Simulation summary

Formula & Symmetry & Case & Method & Remark & Result \\
\hline
Sr$_3$Zn$_2$Bi$_4$ & No. 12 & (001) surface & r2SCAN & on (001), next to Bi and Sr & H$_2$ dissociation barrier starting from the gas-phase molecule at the r2SCAN level 0.675 eV; r2SCAN H$_2$* dissociation barrier 0.76 eV; energy of the H$_2$ dissociation transition state with the r2SCAN functional 0.67 eV; r2SCAN dissociative adsorption energy of H$_2$ (adjacent fragments) 0.48 eV \\
Ga$_2$Ti$_7$O$_6$ & No. 12 & (40$\bar{1}$) surface & r2SCAN & on (40−1), with the saddle 0.43 eV below the gas & H$_2$ dissociation barrier starting from the gas-phase molecule at the r2SCAN level 0 eV \\
Ag$_2$HgSnSe$_2$S$_2$ & No. 5 & (100) surface & r2SCAN & on (100), next to Ag and S & H$_2$ dissociation barrier starting from the gas-phase molecule at the r2SCAN level 1.479 eV; r2SCAN dissociative adsorption energy of H$_2$ (adjacent fragments) 1.35 eV; energy of the H$_2$ dissociation transition state with the r2SCAN functional 1.48 eV \\
MnFeAl$_4$ & No. 123 & (001) surface & r2SCAN & on the first side of (001), next to Al & H$_2$ dissociation barrier starting from the gas-phase molecule at the r2SCAN level 0.41 eV; r2SCAN dissociative adsorption energy of H$_2$ (adjacent fragments) -0.75 eV; energy of the H$_2$ dissociation transition state with the r2SCAN functional 0.41 eV \\
ZnNi₃B₂ & C2/m, #12 & (001) face & r2SCAN & on (001), nearest to Ni & H$_2$ dissociation barrier starting from the gas-phase molecule at the r2SCAN level 0.48 eV; energy of the H$_2$ dissociation transition state with the r2SCAN functional 0.48 eV \\
Mn$_6$ZnGaN$_2$ & No. 123 & (100) surface & r2SCAN & on the Mn2ZnGa side of (100), next to Mn & H$_2$ dissociation barrier starting from the gas-phase molecule at the r2SCAN level 0.19 eV; energy of the H$_2$ dissociation transition state with the r2SCAN functional 0.19 eV \\
AgCuZnSnTe$_4$ & No. 82 & (112) surface & r2SCAN & on the Te side of (112), next to Te & H$_2$ dissociation barrier starting from the gas-phase molecule at the r2SCAN level 0.63 eV; energy of the H$_2$ dissociation transition state with the r2SCAN functional 0.63 eV \\
pyrite-type ZnSe$_2$ & No. 205 & (100) surface & r2SCAN & on (100), nearest to Se & H$_2$ dissociation barrier starting from the gas-phase molecule at the r2SCAN level 1.144 eV; r2SCAN dissociative adsorption energy of H$_2$ (adjacent fragments) 0.12 eV; energy of the H$_2$ dissociation transition state with the r2SCAN functional 1.14 eV \\